According to rev-vdW-DF2, CCHCHCHCC adsorbed on Rh(211) has a smallest bond length between C of the adsorbate and Rh of the surface of 1.98 Å, a largest C-C bond length inside the adsorbate of 1.44 Å and a max. C-H bond length (adsorbate) of 1.10 Å.